Calculated properties

crystal & case & method & remark & substitution energy (Sn taken from solid α-Sn, Ti returned to solid Ti) [eV] & segregation energy (from the like site 4.6 Å deep, negative if this site is favored) [eV] \\
\hline
single tin atom in place of Ti in the top plane of the Si/Ti-terminated C54 TiSi$_{2}$ (131) surface & lattice constants ordered a < b < c & r2SCAN+rVV10 on rescaled rev-vdW-DF2 geometries & the same calculation in rev-vdW-DF2 missed its lab check on pure metals & 1.20 & -3.19 \\